| Crystal | Symmetry | System | Theory | Result | experiment |
|---|---|---|---|---|---|
| Li4Sc2Al2Se3S5 | P1, #1 | - | HSE06 | calculated direct gap Eg,dir 3.850 eV | - |
| CdI2-type SiS2 | P-3m1 | - | LDA | calculated direct gap Eg,dir 1.854 eV | - |
| Hf5Ga3 | P63/mcm, #193 | biaxially strained by -0.8% in the (0001) plane | PBEsol | calculated band gap Eg 0.00 eV | - |
| MgZn4SSe4 | R3m, #160 | biaxially strained by -0.75% in the (10-10) plane | PBEsol | hole effective mass (harmonic mean over directions) 0.321 m_0; E_strained − E_unstrained 0.956 meV atom⁻¹; avg. in-plane stress (+ = tension) -0.826 GPa | - |
| Mg3HgZn4Se8 | P3m1, #156 | - | HSE06 | density ρ 4.827 g/cm3; average nearest-neighbour interatomic distance 2.506 Å; a 4.135 Å; lattice parameter c 27.11 Å; average Se-site bond length (4 nearest neighbors) 2.536 Å | - |
| Cr3Hf2Ta3C8 | P2/m, #10 | under uniaxial strain of +4.5% in the [001] direction, other dimensions fixed | HSE06 | magnetic moment 0.47 μB/atom | - |
| dinickel boride | I4/mcm, #140 | +0.5% [001] uniaxial strain | HSE06 | calculated band gap Eg 0.00 eV | unstrained Ni2B (I4/mcm): band gap 0 eV (metallic, no gap) |
| ScNi5 | P6/mmm | +6.75% shear strain between [1-100] and [11-20] | r²SCAN+rVV10 | magnetic moment 0.31 μB/atom | - |